{"compound": "bare W(110)", "system": "surface W atom (bonded to 10 W, and to Si of the adsorbate; 0.1 Å above the adsorbate-free surface's top heavy atom; one of 2 alike) beside reacted SiCl4 (split into ClSi (on W) and 3 × Cl (on W)), coverage 0.88 per nm²", "method": "PBEsol ΔSCF on r²SCAN+rVV10 geometries", "remark": "its lab check passed, but had no case like this; other products may be lower", "core-level W 4f7/2 binding energy (from the Fermi level, calibrated to one measured line) [eV]": 31.25, "core-level W 4f7/2 binding-energy shift (relative to the substrate's own line) [eV]": -0.14}